Calculated properties

Crystal; Space group; System; Theory; Remark; Result
In2Mg7; P-31m, no. 162; neutral interstitial oxygen atom (O_i), indium-rich, 27 atoms/cell; PBEsol; -; ΔEf -4.53 eV
PtBr2I2; C2/m, no. 12; chromium substituting for platinum (Cr_Pt), 1 of 5 replaced; LDA; doubtful: the moment doesn't fit the electron count, so bands are partly filled on this k-mesh; calculated HOMO-LUMO gap 0.000 eV
Al3PtCo2Zr3; P-62m, no. 189; (10-10)-oriented surface, 18.0 Å thin film; r²SCAN; -; calculated bandgap 0.00 eV
Sr2Si2S5O; I4/mmm, no. 139; -; r²SCAN; -; ΔHf -1.31 eV atom⁻¹